Calculated properties

rev-vdW-DF2//PBE0-D3(BJ) predicts that the gas-phase reaction Al(dmap)Cl2 → Al(CH3N(CH2)CH3)Cl2 + CH3CHO (dmap: 1-dimethylamino-2-propoxide) (remark: the same calculation in ωB97M-V missed its lab check on main-group barriers; the saddle lies below the separated products) has an activation enthalpy at 298 K (one step) of 238.8 kJ mol⁻¹.
ωB97M-V//ωB97X-D3(BJ) predicts that the oxidative addition reaction Rh(Me-amd)(CO)₂(g) + HCl(g) → RhH(Me-amd)Cl(CO)₂(g) (Me-amd: N,N'-dimethylacetamidinate) (remark: this method missed its lab check on activation energies) has a H(TS) − H(separated reactants) at 298 K on the singlet (S = 0) surface of 67.6 kJ mol⁻¹.
r2SCAN-D4//ωB97X-D3(BJ) predicts that the gas-phase reaction Hf(CH3O)3Cp + HOSiH2OSiH2OH → Hf(OSiH2OSiH2OH)(CH3O)3 + CpH (second reactant: a molecular model of a pair of neighbouring silanols; surface modeled: silica) (remark: not checked against measurements; a proton relay through the neighboring OH wasn't searched, and can be far lower; another of the model's groups binds in the highest saddle, which may lie too low) has a H(TS) − H(separated reactants) at 298 K on the singlet (S = 0) surface of -26.3 kJ mol⁻¹.
r2SCAN-D4//PBE0-D3(BJ) gives the gas-phase reaction Zr(OiPr)4 → Zr(OH)(OiPr)3 + propene (remark: not checked against measurements) an enthalpy of activation at 298 K (one step) of 245.0 kJ mol⁻¹.
ωB97M-V//PBE0-D3(BJ) gives the gas-phase reaction SiH3Cl → SiHCl + H2 (remark: this method missed its lab check) an enthalpy of activation at 298 K (one step) of 261.2 kJ mol⁻¹, a single-step Gibbs free energy barrier at 298 K and 1 bar of 256 kJ mol⁻¹, a single-step Gibbs free energy barrier at 500 K and 1 bar of 253 kJ mol⁻¹ and a single-step Gibbs free energy barrier at 700 K and 1 bar of 250 kJ mol⁻¹.
ωB97M(2)//PBE0-D3(BJ) predicts that the gas-phase reaction Bi(NEtMe)3 + NH3 → Bi(NH2)(NEtMe)2 + HNEtMe (remark: not checked against measurements; the barrier from the reactants' complex may be much higher) has a single-step enthalpy barrier at 298 K from separated reactants of 61.4 kJ mol⁻¹.
PBE0-D3(BJ)//ωB97X-D3(BJ) gives the gas-phase ligand exchange SiCl4 + AlI3 → SiCl3I + AlClI2 (remark: not checked against measurements) a H(TS) − H(separated reactants) at 298 K on the singlet (S = 0) surface of 60.8 kJ mol⁻¹.
PBE0-D3(BJ) gives the gas-phase reaction ZrCp2Me2 + HF → ZrCp2MeF + CH4 (remark: not checked against measurements; the reactants first form a complex; the barrier from the reactants' complex may be much higher) a single-step enthalpy barrier at 298 K from separated reactants of -9.4 kJ mol⁻¹ and an entropy change from separated reactants to the transition state of one step (298 K, 1 bar) of -149 J/(mol K).
ωB97M(2)//PBE0-D3(BJ) gives the gas-phase reaction Te(OEt)2 → TeH(OEt) + MeCHO (remark: not checked against measurements) an enthalpy of activation at 298 K (one step) of 188.6 kJ mol⁻¹.
ωB97M-V//ωB97X-D3(BJ) gives the gas-phase oxidative addition of H₂ to Pt(CH₃)₂(CO)₂ to form PtH₂(CH₃)₂(CO)₂ (remark: this method missed its lab check on activation energies) a H(TS) − H(separated reactants) at 298 K on the singlet (S = 0) surface of 107.5 kJ mol⁻¹.
PW6B95-D3(BJ)//ωB97X-D3(BJ) gives the protolytic elimination of HCl from SiH₂Cl₂ + HI to form SiH₂ClI in the gas phase (remark: the same calculation in ωB97M-V missed its lab check on activation energies) a H(TS) − H(separated reactants) at 298 K on the singlet (S = 0) surface of 143.9 kJ mol⁻¹.
r2SCAN-D4//PBE0-D3(BJ) gives the gas-phase reaction SiMe3Cl + HF → SiMe3F + HCl (remark: not checked against measurements; the barrier from the reactants' complex may be much higher) a single-step enthalpy barrier at 298 K from separated reactants of 96.0 kJ mol⁻¹.
PBE0-D3(BJ) predicts that the gas-phase reaction GeI4 + H2S → GeI3(SH) + HI (remark: not checked against measurements; the barrier from the reactants' complex may be much higher) has a single-step enthalpy barrier at 298 K from separated reactants of 110.5 kJ mol⁻¹ and an entropy change from separated reactants to the transition state of one step (298 K, 1 bar) of -136 J/(mol K).
ωB97M-V//ωB97X-D3(BJ) predicts that the gas-phase oxidative addition of SiH₂Cl₂ to Rh(CH₂CHCH₂)(CO)₂ to form Rh(CH₂CHCH₂)(SiH₂Cl)Cl(CO)₂ (remark: this method missed its lab check on activation energies) has a H(TS) − H(separated reactants) at 298 K on the singlet (S = 0) surface of 67.0 kJ mol⁻¹.
PW6B95-D3(BJ)//ωB97X-D3(BJ) predicts that the gas-phase silylation MoH2Cp2 + SiH2Cl2 → MoH(SiHCl2)Cp2 + H2 (remark: not checked against measurements) has a H(TS) − H(separated reactants) at 298 K on the singlet (S = 0) surface of 144.1 kJ mol⁻¹.
CCSD(T)//PBE0-D3(BJ) gives the gas-phase reaction AsH2(OSiMe3) → AsH + SiMe3(OH) (remark: not checked against measurements; the products need a change of spin) an enthalpy of activation at 298 K (one step) of 213.7 kJ mol⁻¹.